Calculated properties

## the second transition state in the aqueous cleavage of the Si-C bond of SiF3-CH2F (a cluster model of a low-k film, as made or after a plasma) by water, 3 further explicit waters, in pure water, associative path; at this point: Si-C breaks and H transfer
B3LYP-D4/C-PCM results
Si–C distance to the leaving group: 2.128 Å
imaginary frequency magnitude: 1265 cm-1

## the gas-phase ligand exchange Si(CH2CH3)3(CH3) + Zn(C2H5)2 → Si(CH2CH3)4 + Zn(C2H5)(CH3)
ωB97X-D3(BJ) results
Si-C distance (new bond, first product): 1.88 Å
Mayer bond order of the new Si-C bond in the first product: 1.09
Hirshfeld atomic charge of silicon in product 1: 0.37 e
d(Zn–C) of the new bond in the second product: 1.94 Å
Zn–C Mayer bond order in the second product (new bond): 1.01
Hirshfeld partial charge q(Zn) in the second product: 0.48 e

## first transition state in the aqueous oxidation of the Si-C bond of Si(OSiH3)2(OH)-CH3 (a cluster model of a low-k organosilicate) by H2O2 with F⁻, 3 further explicit waters, etchant at 1 mol/L, its parts already together, multistep oxidation; at this point: Si-O forms and H transfer
B3LYP-D4/C-PCM results
Si–C distance to the leaving group: 1.863 Å
imaginary frequency magnitude: 85 cm-1
incipient Si–O bond length: 2.051 Å
∠(incoming group···central atom–leaving group): 90 deg

## TS of the silylation W(CH3)6(g) + Si2H6(g) → W(SiH3)(CH3)5(g) + SiH3CH3(g), singlet path
ωB97X-D3(BJ) results
d(Si–C) of the forming bond: 2.22 Å
Mayer bond order (MBO) of the Si–C bond being formed: 0.51

## intermediate in the aqueous cleavage of the Si-C bond of SiF3-CH2OH (a cluster model of a low-k film, as made or after a plasma) by OH⁻, 3 further explicit waters, etchant at 1 mol/L, associative path; at this point: adduct
B3LYP-D4/C-PCM results
Si–C distance to the leaving group: 1.891 Å
Si–O bond distance (new bond): 1.678 Å
angle θ between the newly formed bond and the bond to the leaving group (LG): 123 deg

## transition state of the gas-phase reaction RuCp2 + Si(OCH3)(OSiH3)3 → Ru(CH3O)Cp + Si(OSiH3)3(cyclo[CHCHCHCHCH]), singlet path, step 2 of 2; second reactant: a molecular model of a methoxy group; surface modeled: silica
ωB97X-D3(BJ) results
remark: another of the model's groups binds in the highest saddle, which may lie too low
r_Si–C (bond formed during the reaction): 2.15 Å
Si–C Mayer BO (bond made in the reaction): 0.52

## insertion SiH(CH3)3(g) + SiHCl(g) → CH3SiH(CH3)SiHClCH3(g)
ωB97X-D3(BJ) results
Si–C distance in the product (broken bond): 3.53 Å
Mayer's bond order for the ruptured silicon-carbon bond in the reaction product: 0.00
Si-Si distance (new bond in the product): 2.33 Å
Si-Si Mayer bond order (new bond in the product): 0.92
d(Si–C) of the new bond in the product: 1.86 Å
MBO(Si–C) for the new bond in the product: 1.14

## the intermediate in the aqueous cleavage of the Si-C bond of Si(OH)3-CH2F (a cluster model of a low-k film, as made or after a plasma) by HF, 3 further explicit waters, etchant at 1 mol/L, associative path; at this point: adduct
B3LYP-D4/C-PCM results
Si–C distance to the leaving group: 1.903 Å
Si–F bond distance (new bond): 1.753 Å
angle θ between the newly formed bond and the bond to the leaving group (LG): 86 deg

## the second transition state in the aqueous cleavage of the Si-C bond of Si(OH)3-CH3 (a cluster model of a low-k organosilicate) by HF2⁻, 1 further explicit water, etchant at 1 mol/L, associative path; at this point: Si-C breaks and H transfer
B3LYP-D4/C-PCM results
Si–C distance to the leaving group: 2.247 Å
imaginary frequency magnitude: 1037 cm-1

## gas-phase reaction SiH(CH3)(NH2)2 + NH3 → SiH(NH2)3 + CH4
ωB97X-D3(BJ) results
R_Si–C (reacting bond in reactant 1): 1.87 Å
Mayer bond order (MBO) of the reactive Si–C bond in the first reactant: 1.10
Si Hirshfeld charge (first reactant): 0.41 e
length of the reacting H–N bond in the second reactant: 1.01 Å
H-N Mayer BO (reacting bond, reactant 2): 1.00

## first transition state in the aqueous cleavage of the Si-C bond of SiF3-C2H5 (a cluster model of a low-k film, as made or after a plasma) by HF, 3 further explicit waters, etchant at 1 mol/L, associative path; at this point: Si-F forms and H transfer
B3LYP-D4/C-PCM results
Si–C distance to the leaving group: 1.842 Å
imaginary frequency magnitude: 216 cm-1
incipient Si–F bond length: 2.320 Å
∠(incoming group···central atom–leaving group): 85 deg

## reactant complex of the gas-phase reaction Ru(cyclo[CHCHCHCHN])(EtCp) + SiF(OSiH3)3 → Ru(cyclo[CHCHCHCHN])F + Si(OSiH3)3(cyclo[C(CH2CH3)CHCHCHCH]), singlet; second reactant: a molecular model of a fluoride; surface modeled: silica
ωB97X-D3(BJ) results
r_Si–C (bond formed during the reaction): 5.48 Å
Si–C Mayer BO (bond made in the reaction): 0.00

## insertion Si(CH3)4(g) + SiHCl(g) → CH3SiHClSi(CH3)2CH3(g)
ωB97X-D3(BJ) results
Si–C distance in the product (broken bond): 3.53 Å
Mayer's bond order for the ruptured silicon-carbon bond in the reaction product: 0.00
Si-Si distance (new bond in the product): 2.33 Å
Si-Si Mayer bond order (new bond in the product): 0.90
d(Si–C) of the new bond in the product: 1.87 Å
MBO(Si–C) for the new bond in the product: 1.13

## the transition state of the gas-phase protolysis Si(CH3)4 + HI → SiI(CH3)3 + CH4, singlet path
ωB97X-D3(BJ) results
breaking silicon–carbon bond distance: 2.20 Å
Si-C Mayer bond order (breaking bond): 0.52
breaking hydrogen–iodine bond distance: 2.25 Å
H-I Mayer bond order (breaking bond): 0.36
d(Si–I) of the forming bond: 3.36 Å
Mayer bond order (MBO) of the Si–I bond being formed: 0.17

## first intermediate in the aqueous cleavage of the Si-C bond of SiF3-CH2SiH3 (a cluster model of SiC or SiCO) by NH2O⁻, 3 further explicit waters, etchant at 1 mol/L, associative path; at this point: adduct
B3LYP-D4/C-PCM results
Si–C distance to the leaving group: 1.868 Å
Si–O bond distance (new bond): 1.696 Å
angle θ between the newly formed bond and the bond to the leaving group (LG): 123 deg

## transition state of the gas-phase ligand metathesis of InH2(CH3) with SiH4 yielding InH3 and SiH3CH3, singlet path
ωB97X-D3(BJ) results
d(Si–C) of the forming bond: 2.25 Å
Mayer bond order (MBO) of the Si–C bond being formed: 0.61